DFT results

r2SCAN+rVV10 predicts that a C atom (in C7H11Ru; bonded to 3 C and Ru; one of 2 alike) of the adsorbed product of the step O-H* + Ru(EtCp)(dmpd) → O-Ru(dmpd)* + EtCpH (dmpd = 2,4-dimethylpentadienyl) on α-cristobalite SiO2(101) with 4.9 single silanols per nm² (coverage 0.61 per nm²) (remark: the product may have lower forms) has a shortest C-C bond distance of 1.42 Å, a longest C–C bond of 1.50 Å, a r(C-Ru) of 2.15 Å and a z − z(top heavy atom of the adsorbate-free surface) of 2.5 Å.

r2SCAN+rVV10 gives a C atom (bonded to 3 C) of gaseous 1-methylcyclopentadiene (MeCpH) (isolated molecule) a shortest C-C bond distance of 1.35 Å and a longest C–C bond of 1.50 Å.

r2SCAN+rVV10 gives a C atom (in C13H17HfO; bonded to 3 C and Hf; one of 2 alike) of the adsorbed product of the step Si-H* + Hf(MeCp)2Me(OMe) → Si-Hf(MeCp)2(OMe)* + CH4 on H-covered Si(100)-p(2×1) with all dimers doubly occupied (one H per dimer Si) (coverage 0.85 per nm²) (remark: the product may have lower forms) a shortest C-C bond distance of 1.40 Å, a longest C–C bond of 1.49 Å, a r(C-Hf) of 2.54 Å and a z − z(top heavy atom of the adsorbate-free surface) of 3.3 Å.

r2SCAN+rVV10 predicts that a C atom (bonded to 2 C and S, and to Mo of the surface) of intact adsorbed PhSH on adsorbate-free Mo (110) facet (coverage 0.89 per nm²) (remark: at best metastable, as a reacted form is lower) has a shortest C-C bond distance of 1.44 Å, a longest C–C bond of 1.46 Å, a r(C-S) of 1.78 Å, a C–Mo bond length to the surface of 2.19 Å and a z − z(top heavy atom of the adsorbate-free surface) of 2.2 Å.

r2SCAN+rVV10 gives a C atom (in C6H7; bonded to 3 C, and to Ru of the surface) of reacted Pt(MeCp)Me3 (split into C2H6Pt (on Ru), C6H7 (on Ru) and CH3 (on Ru)) on bare Ru(0001) (coverage 0.99 per nm²) (remark: other products may be lower) a shortest C-C bond distance of 1.44 Å, a longest C–C bond of 1.50 Å, a C–Ru bond length to the surface of 2.18 Å and a z − z(top heavy atom of the adsorbate-free surface) of 2.2 Å.

r2SCAN+rVV10 predicts that a C atom (bonded to 4 C) of gaseous pivalic acid (tBuCOOH) (isolated molecule) has a shortest C-C bond distance of 1.52 Å and a longest C–C bond of 1.54 Å.

r2SCAN+rVV10 predicts that a C atom (bonded to 2 C and O, and to N of the surface) of intact adsorbed acetylacetone (enol) on clean (0001) surface of β-Si₃N₄ (coverage 0.67 per nm²) (remark: the surface is metastable, as it has a lower form; at best metastable, as a reacted form is lower) has a shortest C-C bond distance of 1.52 Å, a longest C–C bond of 1.56 Å, a r(C-O) of 1.52 Å, a C–N bond length to the surface of 1.44 Å and a z − z(top heavy atom of the adsorbate-free surface) of 1.0 Å.

r2SCAN+rVV10 predicts that a C atom (in C5H9O2; bonded to 4 C) of reacted tBuCOOH (split into C5H9O2 (on Zr) and H (on O)) on hydroxylated monoclinic ZrO2(-111), with 4.5 bridging OH per nm² (coverage 0.75 per nm²) (remark: other products may be lower) has a shortest C-C bond distance of 1.52 Å, a longest C–C bond of 1.54 Å and a z − z(top heavy atom of the adsorbate-free surface) of 2.6 Å.

r2SCAN+rVV10 gives a C atom (bonded to 3 C) of intact adsorbed benzaldehyde on O/TiN(111) (1 ML in bulk-continuation N sites, 1/3 of the O present as OH) (coverage 1.08 per nm²) (remark: an idealized termination; a bond of the surface opens) a shortest C-C bond distance of 1.40 Å, a longest C–C bond of 1.46 Å and a z − z(top heavy atom of the adsorbate-free surface) of 2.9 Å.